Simulation summary

crystal; symmetry; case; functional; remark; result
Ir3VO8; Cmmm; -; PET-OMat-S (machine-learned potential); without LO-TO splitting; highest-frequency Γ mode without LO–TO splitting 723 cm-1
In2GeHfO7; Cm, No. 8; -; DFT (PBEsol); -; calculated energy gap 2.49 eV
AlB2As3; P-6m2; at 2 GPa; PBE+D3(BJ); -; mean atomic volume 16.8 Å^3/atom
In3BiO6; R3, No. 146; (0001) in-plane biaxial strain of +1%; DFT-LDA; -; "mh* (harmonic average over directions) 2.220 m0; strain energy per atom 2.233 meV per atom; average in-plane stress (tensile positive) 2.738 GPa"
SnTaSSe3; -; sheet; DFT (PBE); -; electron work function 5.27 eV
TaBiCa2O6; Pmm2, No. 25; -; r²SCAN+rVV10; -; me* 2.16 m0
AlB2N3; P-3m1, No. 164; -; PBE+D3(BJ); -; "unit-cell edge length a 2.703 Å; c 20.47 Å; D_calc 2.324 g/cm^3; average nearest-neighbor distance 1.592 Å"
ScCsBr3; P6_3/mmc, No. 194; keeping the CsTiBr3 lattice; DFT (PBEsol); -; DOS within ~0.2 eV of EF 0.396 states/eV per atom